{"formula": "ZrPtSe2Te2", "sg": "P3m1", "case": "uniaxially strained by +1.5% along [11-20], zero transverse strain", "xc": "DFT (r2SCAN)", "DOS near EF (about ±0.2 eV) [states/eV per atom]": 0.157}
{"formula": "Nb2S", "sg": "P4/nmm", "xc": "r2SCAN+rVV10", "DOS near EF (about ±0.2 eV) [states/eV per atom]": 0.618}
{"formula": "HfTa2Nb2", "sg": "C2/m", "case": "in the TiTa2Nb2 lattice", "xc": "optB88-vdW", "DOS near EF (about ±0.2 eV) [states/eV per atom]": 1.438}
{"formula": "ThSi2-type YSi2", "xc": "rev-vdW-DF2", "DOS near EF (about ±0.2 eV) [states/eV per atom]": 0.381}
{"formula": "FrAgF5", "sg": "C2/m", "case": "(010)-plane biaxial strain: +2%, cell clamped out of plane", "xc": "DFT-PBEsol", "DOS near EF (about ±0.2 eV) [states/eV per atom]": 0.074, "E_strain [meV atom⁻¹]": 1.597, "average of the two in-plane principal stresses (tension taken as positive) [GPa]": 0.642}
{"formula": "Ti5Mo3", "sg": "Im-3m", "xc": "DFT (LDA)", "DOS near EF (about ±0.2 eV) [states/eV per atom]": 1.571, "G_VRH [GPa]": 34.42, "isotropic Young's modulus in the Voigt–Reuss–Hill (VRH) scheme [GPa]": 97.05, "C11 [GPa]": 235.5, "C12 [GPa]": 151.1, "C44 [GPa]": 30.04}
{"formula": "LaAgZn2", "sg": "R-3m", "xc": "DFT-PBEsol", "DOS near EF (about ±0.2 eV) [states/eV per atom]": 0.836, "mean magnitude of the group velocity on the Fermi surface [10⁵ m/s]": 4.101, "G_VRH [GPa]": 20.35, "isotropic Young's modulus in the Voigt–Reuss–Hill (VRH) scheme [GPa]": 55.44, "C11 [GPa]": 122.2, "C12 [GPa]": 60.23}
{"formula": "Sc2GaSi2", "sg": "P4/mbm", "xc": "hybrid DFT (HSE06)", "DOS near EF (about ±0.2 eV) [states/eV per atom]": 0.264, "G_VRH [GPa]": 70.79, "isotropic Young's modulus in the Voigt–Reuss–Hill (VRH) scheme [GPa]": 172.4, "C11 [GPa]": 166.7, "C12 [GPa]": 78.08, "C13 [GPa]": 58.82}